crystal	case	method	remark	result
amorphous multicomponent oxide with In, Ga and Zn cations in a mole ratio of 3:1:1	O atom (bonded to 4 In at 2.14 to 2.20 Å), quenched structure 2, no defects	r²SCAN with semicore states	such values missed their lab check; a learned potential made the glass; the sign means little, as η is near 1	¹⁷O C_Q -1.81 MHz
amorphous InGaZnO$_4$	O atom (bonded to 1 In and 2 Ga; 2.74 Å from the defect) at an O vacancy holding one H (charge -1; as H on metal; the missing O was bonded to 2 Ga and 1 Zn; nearest metals Ga at 1.6 Å, Zn at 1.6 Å, Ga at 1.9 Å, Zn at 3.6 Å and Ga at 3.8 Å)	HSE06 on r²SCAN geometries	such values missed their lab check; a learned potential made the glass; metals trap two of the electrons, and in HSE06 such forms are almost never as stable as charge +1; includes a lasting rearrangement of the glass	¹⁷O C_Q 6.04 MHz
amorphous In-Ga-Zn oxide (In:Ga:Zn = 1:1:4)	O atom (bonded to 1 In and 3 Zn at 1.98 to 2.27 Å), defect-free, quenched sample 4	r²SCAN with semicore states	such values missed their lab check; a learned potential made the glass; the sign means little, as η is near 1	¹⁷O C_Q -2.10 MHz
amorphous multicomponent oxide with In, Ga and Zn cations in a mole ratio of 10:1:1	O atom (bonded to 3 In at 2.03 to 2.18 Å), quenched structure 2, no defects	r²SCAN with semicore states	such values missed their lab check; a learned potential made the glass	¹⁷O C_Q 5.67 MHz
amorphous In-Ga-Zn oxide (In:Ga:Zn = 1:1:2)	O atom (bonded to 1 In, 1 Ga and 2 Zn; 3.13 Å from the defect) at interstitial H (charge -1; as a hydroxyl; nearest metals Zn at 2.3 Å, Zn at 2.3 Å, Ga at 2.5 Å, Ga at 2.8 Å and In at 3.0 Å)	HSE06 on r²SCAN geometries	such values missed their lab check; a learned potential made the glass; metals trap two of the electrons, and in HSE06 such forms are almost never as stable as charge +1	¹⁷O C_Q -2.11 MHz
a-InGaO (In:Ga = 1:5)	O atom (bonded to 3 Ga; 3.54 Å from the defect) at interstitial H (charge +1; as a hydroxyl; nearest metals Ga at 2.3 Å, Ga at 2.6 Å, Ga at 2.6 Å, Ga at 2.7 Å and Ga at 2.9 Å)	HSE06 on r²SCAN geometries	such values missed their lab check; a learned potential made the glass	¹⁷O C_Q 5.58 MHz
a-InGaO (In:Ga = 3:1)	O atom (bonded to 4 In; 3.79 Å from the defect) at an O vacancy holding one H (charge +1; as H on metal; the missing O was bonded to 4 In; nearest metals In at 2.0 Å, In at 2.4 Å, In at 2.5 Å, In at 2.6 Å and In at 3.2 Å)	r2SCAN	such values missed their lab check; a learned potential made the glass	¹⁷O C_Q -1.97 MHz; quadrupolar asymmetry 0.85
a-InGaO (In:Ga = 2:1)	O atom (bonded to 3 In; 3.73 Å from the defect) at an O vacancy holding two H (charge 0; as two H on metals; the missing O was bonded to 3 In and 1 Ga; nearest metals Ga at 1.9 Å, In at 2.2 Å, In at 2.3 Å, In at 2.5 Å and In at 3.4 Å)	LAK on r²SCAN geometries	such values missed their lab check; a learned potential made the glass	¹⁷O C_Q -2.85 MHz
amorphous multicomponent oxide with In, Ga and Zn cations in a mole ratio of 3:2:1	O atom (bonded to 1 In, 1 Ga and 1 Zn; 3.71 Å from the defect) at an O vacancy (charge +2; the missing O was bonded to 2 In and 1 Zn; nearest metals In at 2.3 Å, In at 2.6 Å, Zn at 2.8 Å, Ga at 2.9 Å and Ga at 3.4 Å)	LAK on r²SCAN geometries	such values missed their lab check; a learned potential made the glass	¹⁷O C_Q 3.64 MHz
a-InGaO (In:Ga = 1:2)	O atom (bonded to 3 Ga; 2.56 Å from the defect) at interstitial H (charge +1; as a hydroxyl; nearest metals Ga at 2.5 Å, Ga at 2.5 Å, Ga at 2.7 Å, Ga at 3.3 Å and Ga at 3.5 Å)	LAK on r²SCAN geometries	such values missed their lab check; a learned potential made the glass	¹⁷O C_Q 4.29 MHz
amorphous Ga$_2$O$_3$	O atom (bonded to 2 Ga; 3.16 Å from the defect) at an O vacancy (charge 0; the missing O was bonded to 4 Ga; nearest metals Ga at 1.4 Å, Ga at 2.0 Å, Ga at 2.1 Å, Ga at 2.2 Å and Ga at 3.4 Å)	LAK on r²SCAN geometries	such values missed their lab check; a learned potential made the glass	¹⁷O C_Q 4.55 MHz
amorphous multicomponent oxide with In, Ga and Zn cations in a mole ratio of 4:2:3	O atom (bonded to 4 In; 3.93 Å from the defect) at interstitial H (charge +1; as a hydroxyl; nearest metals Zn at 2.4 Å, Zn at 2.5 Å, Ga at 2.6 Å, In at 2.7 Å and In at 2.8 Å)	LAK on r²SCAN geometries	such values missed their lab check; a learned potential made the glass; the sign means little, as η is near 1	¹⁷O C_Q -2.23 MHz
a-InZnO (In:Zn = 1:2)	O atom (bonded to 1 In and 3 Zn; 3.44 Å from the defect) at an O vacancy (charge +2; the missing O was bonded to 4 In; nearest metals In at 2.1 Å, In at 2.2 Å, In at 2.4 Å, In at 2.8 Å and Zn at 3.0 Å)	HSE06 on r²SCAN geometries	such values missed their lab check; a learned potential made the glass; includes a lasting rearrangement of the glass	¹⁷O C_Q 3.67 MHz
amorphous In-Ga-Zn oxide (In:Ga:Zn = 1:2:1)	O atom (bonded to 1 In, 1 Ga and 2 Zn; 3.40 Å from the defect) at an O vacancy holding one H (charge +1; as H on metal; the missing O was bonded to 1 In, 2 Ga and 1 Zn; nearest metals Zn at 1.9 Å, In at 2.0 Å, Ga at 2.4 Å, Ga at 2.9 Å and Ga at 3.2 Å)	HSE06 on r²SCAN geometries	such values missed their lab check; a learned potential made the glass; includes a lasting rearrangement of the glass	¹⁷O C_Q 3.52 MHz
amorphous multicomponent oxide with In, Ga and Zn cations in a mole ratio of 4:1:1	O atom (bonded to 4 In; 3.41 Å from the defect) at interstitial H (charge +1; as a hydroxyl; nearest metals In at 2.3 Å, In at 2.6 Å, Zn at 2.6 Å, In at 2.6 Å and In at 2.8 Å)	r2SCAN	such values missed their lab check; a learned potential made the glass	¹⁷O C_Q 2.17 MHz; quadrupolar asymmetry 0.29
a-InGaO (In:Ga = 1:1)	O atom (bonded to 4 In; to 3 In without the defect; 2.62 Å from the defect) at interstitial H (charge -1; as H on metal; nearest metals Ga at 1.7 Å, In at 2.0 Å, In at 2.7 Å, Ga at 3.0 Å and In at 3.6 Å)	r2SCAN	such values missed their lab check; a learned potential made the glass; usually not the lowest form at this charge	¹⁷O C_Q -2.24 MHz; quadrupolar asymmetry 0.54
a-GaZnO (Ga:Zn = 1:5)	O atom (bonded to 4 Zn; 3.13 Å from the defect) at an O vacancy (charge +2; the missing O was bonded to 4 Zn; nearest metals Zn at 1.9 Å, Zn at 2.4 Å, Zn at 2.7 Å, Zn at 2.8 Å and Ga at 3.1 Å)	HSE06 on r²SCAN geometries	such values missed their lab check; a learned potential made the glass; includes a lasting rearrangement of the glass	¹⁷O C_Q -2.48 MHz
amorphous multicomponent oxide with In, Ga and Zn cations in a mole ratio of 5:1:3	O atom (bonded to 4 In at 2.10 to 2.36 Å), quenched structure 3, no defects	HSE06 on r²SCAN geometries	such values missed their lab check; a learned potential made the glass	¹⁷O C_Q 2.95 MHz
amorphous In-Ga-Zn oxide (In:Ga:Zn = 2:2:1)	O atom (bonded to 3 In and 1 Zn at 1.96 to 2.19 Å), defect-free, quenched sample 3	LAK on r²SCAN geometries	such values missed their lab check; a learned potential made the glass	¹⁷O C_Q 2.43 MHz
amorphous Ga-Zn oxide (Ga:Zn = 2:1)	O atom (bonded to 1 Ga and 2 Zn; 3.00 Å from the defect) at an O vacancy holding two H (charge +2; as one H on metal and a hydroxyl; the missing O was bonded to 3 Ga; nearest metals Ga at 1.6 Å, Ga at 2.0 Å, Ga at 2.3 Å, Zn at 3.1 Å and Ga at 3.2 Å)	r2SCAN	such values missed their lab check; a learned potential made the glass	¹⁷O C_Q 5.60 MHz; quadrupolar asymmetry 0.47
a-InZnO (In:Zn = 2:1)	O atom (neighbours Zn at 1.99 Å (which has 4 O), In at 2.13 Å (5 O), In at 2.19 Å (7 O), In at 2.37 Å (5 O); 2.57 Å from the defect) at an O vacancy holding two H (charge 0; as two H on metals; the missing O was bonded to 4 In; nearest metals In at 2.1 Å, In at 2.2 Å, In at 2.7 Å, In at 3.0 Å and In at 3.5 Å)	LAK on r²SCAN geometries	such values missed their lab check; a learned potential made the glass; the structure isn't a minimum in HSE06	¹⁷O C_Q -1.67 MHz; quadrupolar asymmetry 0.24
a-GaZnO (Ga:Zn = 1:1)	O atom (bonded to 1 Ga and 2 Zn; 3.47 Å from the defect) at an O vacancy holding two H (charge +2; as one H on metal and a hydroxyl; the missing O was bonded to 2 Ga and 1 Zn; nearest metals Ga at 1.7 Å, Ga at 2.1 Å, Zn at 2.2 Å, Zn at 3.3 Å and Zn at 3.5 Å)	r2SCAN	such values missed their lab check; a learned potential made the glass	¹⁷O C_Q 5.55 MHz; quadrupolar asymmetry 0.29
amorphous multicomponent oxide with In, Ga and Zn cations in a mole ratio of 1:3:2	O atom (bonded to 2 Ga and 1 Zn; 2.95 Å from the defect) at an O vacancy holding one H (charge -1; as H on metal; the missing O was bonded to 1 In, 1 Ga and 1 Zn; nearest metals Zn at 1.8 Å, In at 2.3 Å, Ga at 2.8 Å, Zn at 3.2 Å and Ga at 3.5 Å)	LAK on r²SCAN geometries	such values missed their lab check; a learned potential made the glass; metals trap two of the electrons, and in HSE06 such forms are almost never as stable as charge +1; includes a lasting rearrangement of the glass; the sign means little, as η is near 1	¹⁷O C_Q 5.10 MHz
amorphous multicomponent oxide with In, Ga and Zn cations in a mole ratio of 2:3:1	O atom (bonded to 1 In, 1 Ga and 2 Zn at 1.88 to 2.20 Å), quenched structure 2, no defects	r2SCAN	such values missed their lab check; a learned potential made the glass	¹⁷O C_Q -3.64 MHz; quadrupolar asymmetry 0.62